Simulation summary

When SnSi3 (P3m1) (at 3 GPa) is calculated with DFT (PBE), the lowest optical phonon frequency at Γ (imaginary shown as negative) is 60.99 cm⁻¹.
We ran SevenNet-0 (machine-learned potential) on ScBAs2 (Amm2) and found that its lowest optical phonon frequency at Γ (imaginary shown as negative) is -269.9 cm⁻¹.
We ran r2SCAN meta-GGA on LaRuSi (P4/nmm) and found that its lowest optical phonon frequency at Γ (imaginary shown as negative) is 98.16 cm⁻¹.
When BaCaNI (Pmm2) is calculated with DFT (PBEsol), the lowest optical phonon frequency at Γ (imaginary shown as negative) is -28.44 cm⁻¹.
We ran PET-OMat-S (machine-learned potential) on Sn3S2Se (I4/mmm) (in the Pb3S2Se lattice) and found that its lowest optical phonon frequency at Γ (imaginary shown as negative) is -97.00 cm⁻¹.
We ran DFT (PBE) on an atomically thin sheet of InOCl (strained +2.4% along both in-plane axes) and found that its lowest optical phonon frequency at Γ (imaginary shown as negative) is 67.38 cm⁻¹.
We ran SevenNet-l3i5 (machine-learned potential) on fct FePt and found that its lowest optical phonon frequency at Γ (imaginary shown as negative) is 127.8 cm⁻¹.
When an atomically thin sheet of NbSe2 (strained +1.5% along both in-plane axes) is calculated with DFT (PBE), the lowest optical phonon frequency at Γ (imaginary shown as negative) is 120.0 cm⁻¹.
When LaAlO3 (P3m1) is calculated with DFT (PBE), the lowest optical phonon frequency at Γ (imaginary shown as negative) is 108.0 cm⁻¹.
When Al3P2As (I-4m2) is calculated with PET-OMAD-S (machine-learned potential), the lowest optical phonon frequency at Γ (imaginary shown as negative) is 98.16 cm⁻¹.
We ran SevenNet-0 (machine-learned potential) on Ag4CuPdIn2 (Pmm2) and found that its lowest optical phonon frequency at Γ (imaginary shown as negative) is 43.35 cm⁻¹.
We ran PBE+D3(BJ) on Sn2S3Se (P3m1) (pressure: 4 GPa) and found that its lowest optical phonon frequency at Γ (imaginary shown as negative) is 44.07 cm⁻¹.